When an unsupported 1.7-nm-thick nanosheet with (001) faces, made of TiSi2 (Fddd, orthorhombic) (a shortest and c longest, 8 atomic planes, 5.1 ordered N adatoms per nm² on the top side, I ∥ [100] at 300 K) is calculated with RPBE on rescaled r²SCAN geometries (remark: not checked against measurements; functionals differ widely on its moments), the ballistic Landauer conductance per unit width at μ − E_F = -0.2 eV is 10.9 G₀/nm, the ballistic Landauer conductance per unit width at μ − E_F = -0.1 eV is 10.9 G₀/nm, the ballistic Landauer conductance per unit width at μ − E_F = +0.1 eV is 10.8 G₀/nm and the ballistic Landauer conductance per unit width at μ − E_F = +0.2 eV is 11.6 G₀/nm. When Sn on In's site next to a vacancy of In in InGaZnO4 (P2/m) (Ga and Zn ordered in rows, charge -1, spin 1/2, on the In site with 6 O at a mean 2.19 Å and the In site with 6 O at a mean 2.19 Å, about C1 symmetry, nucleus: O with 1 Zn at 2.02 Å and 2 In at 2.23 Å, with the most spin) is calculated with hybrid DFT (HSE06), the ¹⁷O isotropic hyperfine coupling constant is -50.4 MHz, the ¹⁷O anisotropic HFCC A_aniso (A∥ = A_iso + 2A_aniso) is -133 MHz, the C_Q(¹⁷O) is -14.6 MHz, the η is 0.02, the ∫(ρ↑ − ρ↓) dV over the atom's Voronoi cell is 0.926 electrons and the N_s↑ − N_s↓ in the atom's PAW sphere is 0.013 electrons. We ran HSE06 on r²SCAN+rVV10 geometries on an AbA-CaC-AbA heterostack of bilayer MoSe2 beneath monolayer WSe2 (bottom-up stacking notation, uppercase anions, strained into a commensurate 1×1 cell) (remark: not checked against measurements) and found that its theoretical energy band gap is 1.61 eV. We ran RPBE + dilute-defect thermodynamics with r²SCAN vibrations on Si vacancy in Ti5Si3 (P63/mcm) (remark: the same calculation in r2SCAN missed its lab check on diffusion in compounds) and found that its log10 of the equilibrium defect site fraction (per lattice site) at 400 °C, on-stoichiometry is -14.6, its base-10 logarithm of the equilibrium number of defects per lattice site at 400 °C in off-stoichiometric material with 0.2 at.% excess silicon is -22.8 and its base-10 logarithm of the equilibrium number of defects per lattice site at 400 °C in off-stoichiometric material with 0.2 at.% excess titanium is -9.5. When Si solute atom at the Σ3 (112) symmetric tilt grain boundary about [1-10] in fcc Rh (one impurity atom per 0.71 nm²) is calculated with DFT (r2SCAN) (remark: only its sign was checked against measurements), the Rice-Wang change in work of separation per solute atom, solute left in its as-cleaved position (negative if embrittling) is -0.33 eV and the change in ideal work of separation per area, solute remaining where cleavage leaves it is -0.07 J/m2. When a-Cu60Zr40 (spin-unpolarized) is calculated with DFT (r2SCAN) (remark: not checked against measurements; a learned potential made the glass; rough, from one cell), the bulk modulus is 130 GPa. When the reaction NH3(g) → NH2* + H* (dissociative adsorption; NH2 goes to the In atom and H to the N atom) at two bonded surface atoms (bare In and bare N) on clean InN(10-10) (1.61 nm² cell) is calculated with rev-vdW-DF2//r²SCAN+rVV10 (remark: not checked against measurements), the adsorption energy before reaction, E(adsorbed) − E(separated) is -1.33 eV and the ΔE_rxn from the separated reactants to the product is -2.08 eV. When SiF2I adsorbed on Si-terminated ZrSi2(021) (axes c < a < b) is calculated with rev-vdW-DF2, the net QTAIM charge on the adsorbate is -0.45 e, the change in work function due to adsorption of one adsorbate per 0.92 nm² is 0.07 eV and the largest harmonic frequency of the adsorbed species is 872 cm^-1. When Hf(HBr)(NH)Br3 on the Hf/N-terminated (100) surface of HfN is calculated with RPBE//rev-vdW-DF2 (remark: the same calculation in rev-vdW-DF2 missed its lab check; the program warned about an electronic state), the ΔE_f [Hf(s), HBr(g), NH3(g), H2(g) reference] is -7.45 eV. When a Mo atom (in Cl2MoO; bonded to O and 2 Cl, and to 2 Co of the surface) of the adsorbed product of the step MoO2Cl2 → MoOCl2* + O* on pristine Co(0001) (adsorbate coverage of 1.19 per nm²) is calculated with RPBE ΔSCF on r²SCAN+rVV10 geometries (remark: its lab check passed, but had no case like this; its calibration, in a metal, may not carry over; the product may have lower forms; about the mean of a spin-split line; less sure for a transition metal in a compound), the BE(Mo 3d5/2) relative to the Fermi edge with single-line experimental calibration is 228.85 eV. When an O atom (neighbours Ga at 1.85 Å (which has 5 O), In at 2.05 Å (5 O), In at 2.05 Å (4 O)) in amorphous InGaZnO_x (In/Ga/Zn molar ratio 4/1/1) (pristine, quenched model 2, 1 eV broadening, energies calibrated against the measured ZnO peak) is calculated with r²SCAN with a full core hole (remark: such values missed their lab check; a learned potential made the glass), the O K-edge absorption onset at a cross section of 0.25 Mb is 532.35 eV, the absorption-weighted mean photon energy ⟨E⟩ at the O K edge from 528 to 548 eV is 538.42 eV, the position of the 1st of 2 absorption peaks at the O K edge is 534.8 eV and the absorption peak position E_peak at the O K edge (peak 2 of 2) is 537.4 eV. When the removal of CO from gaseous Ir(SiH3)(CO) to leave Ir(SiH3) is calculated with PBE0-D3(BJ)//ωB97X-D3(BJ) (remark: not checked against measurements; includes a large, rough spin-orbit shift), the bond dissociation energy (BDE) at 0 K is 2.61 eV.